First-principles data

formula  symmetry  case  functional  remark  isotropic hyperfine constant a of ⁵⁵Mn [MHz]  axial hyperfine constant b(⁵⁵Mn) (A∥ = A_iso + 2b) [MHz]
wurtzite gallium mononitride  P63mc  pair made of an As substitutional on N and a Mn substitutional on Ga, charge +2, spin 1, about C3v symmetry, nucleus: Mn with 3 N at 1.80 to 1.81 Å and 1 As at 2.23 Å, part of the defect and with the most spin  DD-PBE0 on HSE06 geometries  transition-metal guests' couplings missed their lab check; the orbital term is left out, and may be large  -56.4  44.7